Computed values

When GaAl3B2N6 (P3m1) is calculated with GGA-PBE, the V/N is 9.3 Å3/atom. We ran GGA-PBEsol on an atomically thin sheet of ScBiSb2Te6 (both in-plane lattice constants changed by +1%) and found that its average distance from each atom to its closest neighbor is 2.946 Å, its out-of-plane distance between the outermost atoms is 7.231 Å, its shortest Bi nearest-neighbour distance is 2.966 Å and its longest Bi–neighbour distance in the first coordination sphere is 3.295 Å. When Cu3Mn (Pmmm) (biaxially strained by -3% in the (001) plane) is calculated with GGA-PBEsol, the longest Mn–neighbour distance in the first coordination sphere is 2.629 Å and the εzz (z normal to the (001) plane) is 2.802 %. When ZrTa6C7 (R-3m) (under 8 GPa pressure) is calculated with GGA-PBEsol, the density of states N(E) averaged over approximately EF ± 0.4 eV is 0.289 states/eV per atom.